Simulation summary

PtGa2SiS6 (P42/m) was studied in r²SCAN+rVV10, where its volume equals 20.2 Å³ per atom.